Computed values

vdW-DF3-opt1 run on tetragonal Sr2PdAg (P4/mmm) (remark: doubtful: it includes the strain energy of another functional's geometry) finished: energy per atom referenced to the P21/m structure = 38.45 meV/atom
rMS-RPBEl run on tetragonal CaSnS2 (P4/mmm) finished: energy per atom referenced to the P21/m structure = -22.88 meV/atom
EAM (force field) run on cubic AuAg (Pm-3m) finished: energy per atom referenced to the P21/m structure = 59.49 meV/atom
DFT-r2SCAN run on cubic VHg (Pm-3m) (remark: not the ground state; doubtful) finished: energy per atom referenced to the P21/m structure = 71.38 meV/atom
r²SCAN0 run on monoclinic AlSBr (C2/m) (remark: doubtful: it includes the strain energy of another functional's geometry) finished: energy per atom referenced to the P21/m structure = -6.83 meV/atom
MACE-MPA-0 (machine-learned potential) run on orthorhombic BaBi2 (Cmcm) finished: energy per atom referenced to the P21/m structure = 16.83 meV/atom
DFT-PBEsol run on rhombohedral La2CoAg (R3m) finished: energy per atom referenced to the P21/m structure = 96.40 meV/atom
DFT (LDA) run on orthorhombic SrScAgTe3 (Cmcm) (remark: doubtful: it includes the strain energy of another functional's geometry) finished: energy per atom referenced to the P21/m structure = 30.39 meV/atom
vdW-DF2 run on La2NiCu (P4/mmm) (remark: doubtful: it includes the strain energy of another functional's geometry) finished: energy per atom referenced to the P21/m structure = 87.47 meV/atom
DFT-PBEsol run on cubic VAu (Pm-3m) (remark: doubtful: two programs disagree under PBEsol) finished: energy per atom referenced to the P21/m structure = 177.2 meV/atom